Formula & Symmetry & Functional & Remark & Enthalpy of mixing ΔH_mix from the R-3m end members Bi2Se3 and Sb2Se3 [meV per atom] \\
\hline
BiSb5Se9 & Cm & HSE12 & doubtful: it includes the strain energy of another functional's geometry & -1.973 \\